Calculated properties

Task: estimate the LDA result for a (111) surface slab of cerium trialuminide (CeAl3) (ca. 10 Å thick, outermost cerium exchanged for yttrium).
Answer: calculated band gap 0.00 eV

Q: What does optB86b-vdW give for HfGeO4 (space group Cmmm)?
A: The calculated band gap is 1.47 eV.

Q: What does HSE06 give for Al5P3As2 (space group R3m)?
A: The calculated band gap is 2.04 eV.

Task: estimate the r2SCAN result for a (11-20)-oriented Cd4As2S surface (space group P3m1) (thickness t = 6.7 Å).
Answer: calculated band gap 1.36 eV

Task: estimate the PBE result for the (1 1 0) facet of titanium niobium germanide (TiNbGe4) (space group F222) (thickness t = 8.7 Å).
Answer: calculated band gap 0.00 eV

Q: What does rev-vdW-DF2 give for a two-dimensional crystal of silicon carbide (SiC) (space group P-6m2) (1L)?
A: The calculated band gap is 2.50 eV.
When bulk SiC (4H, P63mc) is measured, the band gap is 3.26 eV (indirect).

Q: What does PBE+SOC give for intermetallic AgInSn (space group P3m1)?
A: The calculated band gap is 0.00 eV.

Task: estimate the LDA result for a (11-20)-oriented SnGe2SeTe2 surface (space group P3m1) (thickness t = 6.3 Å).
Answer: calculated band gap 0.44 eV

Task: estimate the PBE result for TaV3Zr4C4N4 (space group P3m1).
Answer: calculated band gap 0.00 eV

Q: What does HSE06@PBE give for SnSi5 (space group I-4m2)?
A: The calculated band gap is 0.82 eV.

Q: What does r2SCAN give for hafnium titanium tin sulfide (Hf2TiSnS8) (space group Cm)?
A: The calculated band gap is 0.59 eV.

Task: estimate the revPBE result for the (110) surface of TiNbRu2 (space group P4/mmm) (8.6 Å film).
Answer: calculated band gap 0.00 eV